First-principles data

Crystal  Space group  Case  Method  Remark  Result
Hf2NbSe3Te3  #156  (0001) in-plane biaxial strain of +1%  rev-vdW-DF2  -  DOS near EF (about ±0.2 eV) 0.454 states/eV per atom; elastic strain energy 1.846 meV per atom; avg. in-plane stress (+ = tension) 1.158 GPa
Sc3CrN  Pm-3m  -  PBEsol  not the ground state  DOS near EF (about ±0.2 eV) 1.313 states/eV per atom; spin polarization near EF 0.36 %; VRH shear modulus G 41.41 GPa; aggregate Young's modulus Y (VRH) 109.0 GPa; elastic constant C11 129.2 GPa; elastic constant C12 84.33 GPa
intermetallic La2Pd4GaAl3  #115  ε_[001] = -3.6%, uniaxial  r2SCAN+SOC  doubtful  DOS near EF (about ±0.2 eV) 0.550 states/eV per atom; elastic strain energy 3.998 meV per atom
intermetallic RuAgCo  #156  -  r2SCAN  -  DOS near EF (about ±0.2 eV) 0.749 states/eV per atom; spin polarization near EF -15.61 %; max. atomic spin moment ms 2.049 μ_B
Sc4InGaN2 (scandium indium gallium nitride)  #187  -  r2SCAN  -  DOS near EF (about ±0.2 eV) 0.500 states/eV per atom; VRH shear modulus G 79.08 GPa; aggregate Young's modulus Y (VRH) 192.3 GPa; elastic constant C11 224.5 GPa; elastic constant C12 61.42 GPa; elastic constant C13 55.48 GPa
intermetallic Ta5Nb  #164  ε_[0001] = -0.75%, uniaxial  r2SCAN  -  DOS near EF (about ±0.2 eV) 1.196 states/eV per atom; elastic strain energy 0.698 meV per atom; uniaxial stress (tension positive) -1.513 GPa
intermetallic WCoNiCu  #47  -  PBEsol  -  DOS near EF (about ±0.2 eV) 1.639 states/eV per atom; mean Fermi speed 2.093 10⁵ m/s; VRH shear modulus G 45.98 GPa; aggregate Young's modulus Y (VRH) 130.2 GPa; VRH Poisson's ratio 0.415; longitudinal sound velocity vl (polycrystalline) 4.972 km s⁻¹
intermetallic LaIrAl  #189  -  HSEsol  -  DOS near EF (about ±0.2 eV) 0.530 states/eV per atom
PdNi2Si4  R-3m  -  r2SCAN  -  DOS near EF (about ±0.2 eV) 0.257 states/eV per atom
fluorite-type AuIn2  -  ε_[111] = -0.75%, uniaxial  HISS  -  DOS near EF (about ±0.2 eV) 0.293 states/eV per atom; mean Fermi speed 14.16 10⁵ m/s
NaCl-type yttrium monoselenide  -  ε_[001] = +1.6%, uniaxial  PBEsol  -  DOS near EF (about ±0.2 eV) 0.495 states/eV per atom; mean Fermi speed 8.347 10⁵ m/s; elastic strain energy 3.326 meV per atom; uniaxial stress (tension positive) 3.075 GPa
Zr6CuTe2 (zirconium copper telluride)  #189  -  r2SCAN  -  DOS near EF (about ±0.2 eV) 0.500 states/eV per atom
HfZrTaSe6 (hafnium zirconium tantalum selenide)  #156  (0001) in-plane biaxial strain of +1%  OFR2  -  DOS near EF (about ±0.2 eV) 0.327 states/eV per atom
infinite-layer SrCuO2  -  (100) in-plane biaxial strain of -1.2%  WC  -  DOS near EF (about ±0.2 eV) 0.180 states/eV per atom; mean Fermi speed 6.699 10⁵ m/s
Nb5W4Co  P4/mmm  -  PBEsol  not the ground state; doubtful  DOS near EF (about ±0.2 eV) 0.790 states/eV per atom; VRH shear modulus G 75.84 GPa; aggregate Young's modulus Y (VRH) 206.0 GPa; elastic constant C11 389.8 GPa; elastic constant C12 175.9 GPa; elastic constant C13 167.6 GPa
intermetallic ScTa2Ga4  #139  (001) in-plane biaxial strain of +0.75%  r2SCAN+SOC  -  DOS near EF (about ±0.2 eV) 0.354 states/eV per atom; elastic strain energy 1.722 meV per atom; avg. in-plane stress (+ = tension) 2.154 GPa